[r2SCAN+rVV10] Cs2KLaCl6 [P2_1/c]: EFG tensor eigenvalue Vzz for Cs = -2.35 ×10²¹ V/m², Cs-site field-gradient asymmetry parameter = 0.87, Cs NQCC (absolute value) = 0.195 MHz, highest ν_NQR(Cs) = 0.038 MHz, EFG tensor eigenvalue Vzz for K = 0.34 ×10²¹ V/m², K-site field-gradient asymmetry parameter = 0.57
[r2SCAN+rVV10] triclinic (NH4)2Mo4O13: elastic stiffness C44 = 19.1 GPa, elastic stiffness C55 = 14.2 GPa, elastic stiffness C66 = 17.5 GPa, elastic stiffness C14 = -5.1 GPa, elastic stiffness C15 = 0.3 GPa, elastic stiffness C16 = -3.7 GPa
[r2SCAN] CuZn2Ga8 [P4/mmm]: Cu 3d contribution to N(EF) in states per eV per Cu atom = 0.13, Zn 3d contribution to N(EF) in states per eV per Zn atom = 0.011, Ga 4s contribution to N(EF) in states per eV per Ga atom = 0.12, Ga 4p contribution to N(EF) in states per eV per Ga atom = 0.27
[r2SCAN] HfZrZn6 [P-6m2]: density of states at the Fermi level = 0.44 per eV per atom
[r2SCAN] Mn4AlGeC2 [P-6m2]: Re εr at 633 nm wavelength = 4.1, imaginary dielectric function ε2(633 nm) = 31
[r2SCAN+rVV10] CrPaTe4 [C2/m]: magnitude of ms(Cr) with SOC = 3.24 μ_B
[r2SCAN] Nd3SbO7 [Cmcm] (remark: 4f levels left out): slope of Eg versus pressure = 31.4 meV/GPa, theoretical band gap volume deformation potential = -4.94 eV, theoretical hydrostatic deformation potential of the lowest direct gap (dE/d ln V) = -5.15 eV, hydrostatic bulk modulus = 157 GPa
[r2SCAN] Mn6Ga2C [P4/mmm]: bulk modulus B = 100 GPa